Computed values

ζ-Nb<sub>2</sub>O<sub>5</sub>, Ni incorporated on the Nb sublattice by r2SCAN (remark: this charge state isn't settled) => local moment on the Ni atom (charge +3, in its PAW sphere) -0.04 μB, local moment on the Ni atom (charge +2, in its PAW sphere) -0.09 μB, local moment on the Ni atom (charge 0, in its PAW sphere) 0.01 μB, local moment on the Ni atom (charge -3, in its PAW sphere) 1.65 μB
zircon (ZrSiO<sub>4</sub>), Ni interstitial defect by r2SCAN (remark: a lower state may be missing) => local moment on the Ni atom (charge +2, in its PAW sphere) 1.58 μB, local moment on the Ni atom (charge +1, in its PAW sphere) 0.92 μB